Computed values

## gas-phase dissociation SnCp(OH)⁺ → SnCp⁺ + OH
ωB97M-V//ωB97X-D3(BJ) results
remark: not checked against measurements
fragmentation energy at 0 K: 1.13 eV

## Mg adatom on freestanding O-doped divacancy graphene with 4 O atoms substituted at the vacancy edge
r²SCAN+rVV10 results
remark: not checked against measurements; the top is a crossing of two electronic states; may not be converged; leaving the opening costs more
through-plane migration barrier across the sheet from the landing site: 0.10 eV

## clean Mo(110), MoOF4 adsorbed on a full inhibitor layer of aniline (bound by aniline → C6H6N* + ½ H2; 2.6 per nm²), less one molecule per cell,, lateral cell area: 1.54 nm²
transition-state theory on r²SCAN+rVV10 results
remark: not checked against measurements; with estimated vibrations
activation energy for molecular desorption from the Arrhenius equation at 400 °C: 4.77 eV
log10(ν_des / s⁻¹) for desorption of the intact molecule at 400 °C: 17.2
log10(k_des/s⁻¹) for molecular desorption at 250 °C: -28.8
log10(k_des/s⁻¹) for molecular desorption at 400 °C: -18.5
log10(k_des/s⁻¹) for molecular desorption at 550 °C: -12.0

## gas-phase DEA reaction MoH2F3 + e⁻ → MoH2F2⁻ + F
r²SCAN-D4//ωB97X-D3(BJ) results
remark: not checked against measurements; a ground state's spin is unsure
0 K thermochemical threshold energy: 3.21 eV

## amorphous In-Ga oxide (In:Ga = 2:1), In atom (neighbours O at 2.16, 2.16, 2.20, 2.23, 2.27 and 2.27 Å; nearest metal In at 3.12 Å; 5.22 Å from the defect) at an O vacancy (charge +1; the missing O was bonded to 4 In; nearest metals In at 2.1 Å, In at 2.1 Å, In at 2.4 Å, In at 2.4 Å and Ga at 3.8 Å)
HSE06 on r²SCAN geometries results
remark: a learned potential made the glass; it may ionize in a larger cell
l = 0 component of the spin population in the atom's PAW augmentation sphere: 0.002 electrons
p component of the local spin magnetization in the PAW sphere: 0.001 electrons
nd↑ − nd↓ in the atom's PAW sphere: 0.000 electrons

## low-density amorphous structure of InGaZnO4 at 5.53 grams per cubic centimetre, O atom (neighbours Ga at 1.86 Å (which has 4 O), Zn at 1.94 Å (4 O), In at 2.32 Å (6 O), In at 2.40 Å (6 O)), quenched structure 4, no defects, broadening of 1 eV, energy axis shifted so the ZnO peak matches experiment
r²SCAN with half a core hole results
remark: not checked against measurements; a learned potential made the glass
O K-edge absorption intensity at the top of peak 1 of 3 (as a cross section): 0.85 Mb
O K-edge XAS peak cross-section (peak 2 of 3): 1.26 Mb
O K-edge XANES peak cross-section (peak 3 of 3): 0.49 Mb

## Si0.5Ge0.5(100)-(2×1), with one H on each dimer atom, after replacing 3.3 H per nm² by Br, reaction H(surface) + HBr(g) → Br(surface) + H2(g), 1.23 nm² cell
rev-vdW-DF2//r²SCAN+rVV10 results
remark: r2SCAN+rVV10 missed its lab check on metals; one random arrangement of the alloy
average ΔE of reaction over the coverage range from zero to the present coverage: -0.92 eV
coverage-averaged reaction energy, 1.6 nm⁻² → this coverage: -0.92 eV

## bond-breaking step that turns adsorbed CH3NCH2 into adsorbed CH3NCH plus hydrogen adatom on Al/Ir-terminated IrAl(110)
optB88-vdW//rev-vdW-DF2 results
remark: not checked against measurements
ΔE_rxn (species adsorbed separately): -0.27 eV

## rutile (titania), interstitial Ar atom
HSE06 hybrid DFT results
remark: the carriers may be the host's own; a lower state may be missing; the guest may have taken a host atom's site; this method missed its lab check
highest thermodynamically stable charge state: 2 e

## ruthenium aluminide (RuAl) (Pm-3m), freestanding 0.75 nm thick membrane with (100) surface orientation, made, 5 atomic layers thick, Al-terminated top and bottom, top side covered with 5.6 ordered H adatoms per nm², current in the [011] direction at 300 K
RPBE on rescaled r²SCAN geometries results
remark: not checked against measurements
conductance per unit width in the ballistic limit (Fermi energy shifted by -0.2 eV): 7.64 G₀/nm
conductance per unit width in the ballistic limit (Fermi energy shifted by -0.1 eV): 5.94 G₀/nm
conductance per unit width in the ballistic limit (Fermi energy shifted by +0.1 eV): 4.66 G₀/nm
conductance per unit width in the ballistic limit (Fermi energy shifted by +0.2 eV): 4.50 G₀/nm

## Pd3Si (Pnma), r2SCAN-relaxed structure, c < a < b
PBEsol + Boltzmann transport with a constant mean free path results
remark: not checked against measurements
three-axis average of the transverse orbital MR at a field-mean free path product of 100 T nm: 3.0 %
three-axis average of the transverse orbital MR at a field-mean free path product of 1000 T nm: 79 %
longitudinal Lorentz-force magnetoresistance Δρ/ρ0 (three-axis mean, B × mean free path = 100 T nm): 1.7 %
longitudinal Lorentz-force magnetoresistance Δρ/ρ0 (three-axis mean, B × mean free path = 1000 T nm): 28 %

## reaction Ru(cymene)(tmm)(g) + 4 CH3CH2OH(g) → Ru(s) + 4 CH3CHO(g) + 7 C2H4(g), cymene: p-cymene, tmm: trimethylenemethane
RPBE//rev-vdW-DF2 results
remark: this method missed its lab check, putting depositions too far uphill
reaction energy from total electronic energies: 3.69 eV
ΔG_rxn (200 °C, each gas at 1 bar): -2.00 eV
ΔG_rxn (300 °C, each gas at 1 bar): -3.02 eV
ΔG_rxn (400 °C, each gas at 1 bar): -4.03 eV

## amorphous phase of In-Ga-Zn-O with 3:1:2 cation stoichiometry, O atom (neighbours Zn at 1.83 Å (which has 3 O), In at 2.09 Å (5 O), In at 2.11 Å (6 O); 2.98 Å from the defect) at an O vacancy (charge +2; the missing O was bonded to 2 In and 2 Zn; nearest metals Zn at 1.9 Å, In at 2.2 Å, In at 2.3 Å, Zn at 2.5 Å and In at 3.6 Å)
r²SCAN with a full core hole results
remark: such values missed their lab check; a learned potential made the glass
O K-edge XAS onset shift vs. the same atom in the defect-free structure: 0.14 eV
centre-of-gravity shift of the O K-edge absorption spectrum with respect to the same atom in the defect-free cell: 0.06 eV

## gas-phase dissociation SnMe(NMe2)⁻ → SnMe + NMe2⁻
ωB97M-V//ωB97X-D3(BJ) results
remark: not checked against measurements
fragmentation energy at 0 K: 2.64 eV

## interstitial-type H defect near the boundary of non-crystalline HfO2 on non-crystalline SiO2, 0.7 Å inside a-SiO2 from interface 2, coordinated by 1 O (q = +1) or 1 Hf (q = -1)
HSE06 hybrid DFT results
remark: one site in one model; its depth differs with its charge; this method missed its lab check; includes rebonding
ΔQ (+1/-1): 14.9 amu^½ Å

## clean W(110), reaction AlMe3 → C3H8Al* + H* (by C-H scission; AlMe3 = trimethylaluminium) at a full inhibitor layer of acetic acid (bound by AcOH → C2H3O2* + ½ H2; 7.4 per nm²), less one molecule per cell,, lateral cell area: 1.48 nm²
rev-vdW-DF2//r²SCAN+rVV10 results
remark: not checked against measurements; the inhibitors move aside, over an unknown barrier
ETS relative to the separated reactants: 0.68 eV
surface reaction barrier starting from the adsorbed state: 0.69 eV
change in transition-state energy on inhibition, inhibited minus uninhibited, most favourable site on each surface: 2.09 eV
E(adsorbed products) − E(separated reactants): 0.10 eV

## face-centered cubic platinum, Ni on a lattice site
DFT (PBEsol) results
remark: this method missed its lab check
elastic dipole P, with Pij = P δij (positive for expansion of the host): -6.9 eV

## Rh2Si(0 1 2) slab (Pnma), outer planes as cut: Si/Rh/Rh/Rh2 at depths of 0.0/0.2/0.3/0.9 Å, axes: 5.5 × 3.9 × 7.4 Å
rev-vdW-DF2 results
remark: not checked against measurements
surface energy per unit area: 2.37 J m⁻²

## amorphous In-Ga oxide (In:Ga = 1:5), O atom (bonded to 3 Ga at 1.83 to 1.93 Å), defect-free, quenched sample 1
r²SCAN with semicore states results
remark: such values missed their lab check; a learned potential made the glass
electric quadrupole coupling constant C_Q of the O-17 nucleus: 4.43 MHz

## amorphous HfO2 with 6.7 OH per nm², reaction [C4H4N]* + HfCl4 → Cl* + [C4H4N]HfCl3 at a full inhibitor layer of pyrrole (bound by pyrrole + OH* → C4H4N* + H2O; 3.3 per nm²), less one molecule per cell,, 1.19 nm² cell, gas at 10 Pa
transition-state theory on optB88-vdW//r²SCAN+rVV10 results
remark: not checked against measurements; from a constrained structure, not a true saddle; in the adsorbed product the ligand only bridges to the surface; one patch of a glass that a learned potential made; the products lie above the transition state; with estimated vibrations
log10 of the rate constant of the reverse reaction in s⁻¹ at 250 °C: 10.8

## [ZrCl2(H2O)6]²⁺(aq), snub disphenoid, spin singlet
ωB97M-V/SMD//B3LYP-D4 with no outer waters results
intrinsic atomic orbital partial charge on zirconium: 1.60 e
mean IAO charge of the coordinated chlorine atoms: -0.46 e
mean net charge per inner-sphere water molecule in the intrinsic atomic orbital basis: 0.22 e
IAO charge on the most positive H: 0.451 e

## clean Cu(111), reaction Hf(OiPr)4 → C12H27HfO4* + H* (by C-H scission; Hf(OiPr)4 = tetraisopropoxohafnium), lateral cell area: 1.48 nm²
rev-vdW-DF2//r²SCAN+rVV10 results
remark: r2SCAN+rVV10 missed its lab check on barriers
surface reaction barrier starting from the adsorbed state: 0.99 eV
ETS relative to the separated reactants: -0.40 eV

## silicon (100)-(2×1) with a single hydrogen on each dimer atom, etch step (*O)2(*SiH)SiH + HCl(g) → (*O)2SiHCl + *SiH2 (HCl breaking the Si-Si dimer bond; O inserted in two of its back bonds), lateral cell area of 1.18 nm²
transition-state theory on RPBE//r²SCAN+rVV10 results
remark: r2SCAN+rVV10 missed its lab check on barriers
log10 of the reaction rate per free site (s⁻¹) from the gas at 1 Torr and 25 °C: -21.5
log10 of the reaction rate per free site (s⁻¹) from the gas at 1 Torr and 250 °C: -10.9
log10 of the reaction rate per free site (s⁻¹) from the gas at 1 Torr and 600 °C: -5.2

## MgO (Fm-3m), interstitial As, charge +3, no free-carrier scattering, 1e20 defects/cm³
r²SCAN + T-matrix and Boltzmann transport results
remark: this method missed its lab check on dopants that give free carriers; the defect's scattering is probably a little low
lattice contribution to the thermal conductivity at 200 K: 38.8 W m-1 K-1
lattice contribution to the thermal conductivity at 400 K: 23.8 W m-1 K-1
lattice contribution to the thermal conductivity at 600 K: 17.2 W m-1 K-1